Calculated properties

thermal ALD of NiSi2 on Si-terminated NiSi2(111) from Ni(CH2CHCH2)Cp, then SiHCl3, then H2 (doses: 10 Pa for 2 s then 100 Pa for 10 s then 100 Pa for 10 s, with 5 s purges) was studied in a mean-field microkinetic model on RPBE//rev-vdW-DF2 (worse than guessing on published processes) (remark: this model missed its lab check; growth from the precursor alone may be false; the model has no sink for the precursor's carbon, so any that stays limits growth; saturation is unsure, as dense layers rebuild the surface; no growth of NiSi2, with solid SiC favoured; that may be false, as this functional puts deposition too far uphill), where its net Ni atom uptake per ALD cycle at 100 °C equals 0.00 atoms/nm² and its net Si atom uptake per ALD cycle at 100 °C equals 0.00 atoms/nm². Within a mean-field microkinetic model on optB88-vdW//rev-vdW-DF2 (worse than guessing on published processes), the NiSi film grown by thermal ALD from sequential Ni(PF$_{3}$)$_{4}$ and SiH$_{4}$ exposures, in that order, on Ni/Si-terminated NiSi(111) (doses: 10 Pa for 2 s then 100 Pa for 10 s, with 5 s purges) (remark: this model missed its lab check; no growth of NiSi; that may be false, as this functional puts deposition too far uphill; not yet steady) is found to have a net Ni atom uptake per ALD cycle at 100 °C of 0.00 atoms/nm² and a net Si atom uptake per ALD cycle at 100 °C of 0.00 atoms/nm².